rhombohedral Ta<sub>2</sub>Co<sub>3</sub>Zn<sub>2</sub> (No. 166) / r2SCAN meta-GGA / formation energy: -0.08 eV atom⁻¹
cubic ScZrNiRu (No. 216) / r2SCAN meta-GGA / position of the reflectivity dip: 480 nm / reflectance at the local minimum of the reflection spectrum: 41 %
tetragonal Na<sub>2</sub>NpGeO<sub>6</sub> (No. 84) / r2SCAN+U / formation energy: -2.45 eV atom⁻¹
trigonal KTlMo<sub>2</sub>O<sub>8</sub> (No. 164) / r2SCAN meta-GGA / electron effective mass: 7.90 mₑ
Tl3HfF7 (R3m) / r2SCAN meta-GGA / per-atom electron population of the occupied F(2p) states: 5.6 / normalized first moment of the occupied F 2p projected density of states about the VBM: -2.75 eV
cubic V<sub>2</sub>W (No. 227) / r2SCAN meta-GGA / mean atoms-in-molecules (AIM) charge on V: 0.29 e / mean atoms-in-molecules (AIM) charge on W: -0.58 e
cubic TiFe<sub>4</sub>In (No. 216) / r2SCAN meta-GGA / formation energy: -0.09 eV atom⁻¹
Ca2FeCoB2 (P-4m2) / r2SCAN+rVV10 / electric field gradient (EFG) V<sub>zz</sub> at calcium nuclei: -2.69 ×10²¹ V/m² / Ca quadrupolar asymmetry parameter η<sub>Q</sub>: 0.34 / magnitude of C<sub>Q</sub>(Ca): 2.66 MHz / frequency of the uppermost Ca NQR line: 0.563 MHz / electric field gradient (EFG) V<sub>zz</sub> at iron nuclei: 6.44 ×10²¹ V/m² / Fe quadrupolar asymmetry parameter η<sub>Q</sub>: 0.00
hexagonal Ba<sub>3</sub>Zn<sub>2</sub>Al<sub>4</sub> (No. 187) / r2SCAN meta-GGA / volume: 30.6 Å³/atom
tetragonal Cs<sub>2</sub>VOF<sub>5</sub> (No. 107) / r2SCAN meta-GGA / mean atoms-in-molecules (AIM) charge on Cs: 0.94 e / mean atoms-in-molecules (AIM) charge on V: 2.49 e / mean atoms-in-molecules (AIM) charge on O: -0.83 e / mean atoms-in-molecules (AIM) charge on F: -0.71 e
monoclinic Na<sub>2</sub>Li<sub>2</sub>PbO<sub>4</sub> (No. 12) / r2SCAN meta-GGA / theoretical E<sub>g</sub>^dir: 2.00 eV / theoretical band gap with SOC: 1.93 eV
orthorhombic Y<sub>2</sub>Fe<sub>3</sub> (No. 64) / r2SCAN meta-GGA / mean atoms-in-molecules (AIM) charge on Y: 1.42 e / mean atoms-in-molecules (AIM) charge on Fe: -0.95 e